Q: What does r²SCAN on HSE06 geometries give for a gallium–silicon defect pair (Ga_Zr–Si_Zr) in monoclinic ZrO2 in P21/c (charge 0, spin 1/2, about C1 symmetry, nucleus: Zr with 7 O at 2.04 to 2.36 Å, 2.16 Å from the atom with the most spin) (remark: a lower, rearranged state exists)?
A: The e²qQ/h (⁹¹Zr) is 28.6 MHz and the spin-up minus spin-down electron count in the atom's Voronoi cell is -0.005 electrons.